{"compound": "low-density amorphous InGaZnO4 (4.75 g/cm³)", "system": "O vacancy (charge +1; the missing O was bonded to 3 In; nearest metals In at 2.1 Å, In at 2.3 Å, In at 2.5 Å, Ga at 3.2 Å and Zn at 3.6 Å)", "method": "DFT-HSE06", "remark": "not checked against measurements; a learned potential made the glass; it may ionize in a larger cell", "energy relative to the average of the two neighboring charge states (positive if this form is never stable) [eV]": 0.17}
{"compound": "Ga2O3 (amorphous)", "system": "O vacancy holding one H (charge 0; as H on metal; the missing O was bonded to 3 Ga; nearest metals Ga at 2.2 Å, Ga at 2.4 Å, Ga at 2.6 Å, Ga at 3.1 Å and Ga at 3.3 Å)", "method": "DFT-HSE06", "remark": "not checked against measurements; a learned potential made the glass", "energy relative to the average of the two neighboring charge states (positive if this form is never stable) [eV]": 1.05}
{"compound": "non-crystalline Ga-Zn oxide of metal composition Ga:Zn = 1:5", "system": "O vacancy (charge +1; the missing O was bonded to 4 Zn; nearest metals Zn at 1.8 Å, Zn at 1.9 Å, Zn at 2.4 Å, Zn at 3.0 Å and Zn at 3.1 Å)", "method": "DFT-HSE06", "remark": "not checked against measurements; a learned potential made the glass", "energy relative to the average of the two neighboring charge states (positive if this form is never stable) [eV]": 0.51}
{"compound": "amorphous InGaZnO_x (In/Ga/Zn molar ratio 2/1/3)", "system": "O vacancy (charge +1; the missing O was bonded to 2 In, 1 Ga and 1 Zn; nearest metals In at 1.9 Å, Zn at 2.2 Å, Ga at 2.3 Å, In at 2.8 Å and Zn at 3.7 Å)", "method": "DFT-HSE06", "remark": "not checked against measurements; a learned potential made the glass", "energy relative to the average of the two neighboring charge states (positive if this form is never stable) [eV]": 1.02}